lithium indium gallium sulfide Li₂InGaS₄ (space group I4̄, tetragonal) by DFT (r2SCAN) -> nearest neighbours (Ga–S) 2.29 Å, nearest neighbours (Li–S) 2.42 Å, nearest neighbours (In–S) 2.47 Å
C₁₂H₁₂Br₂CdN₂O₂ (space group P1̄, triclinic) by r²SCAN+rVV10 shifted to the HSE06 gap -> onset of direct absorption at 1 per μm 3.72 eV, computed onset above band gap 0.25 eV, onset of direct absorption at 10 per μm 3.85 eV, direct absorption at 589 nm 0.00 per μm, efficiency of an ideal solar cell 0.5 μm thick by direct absorption 0.5 %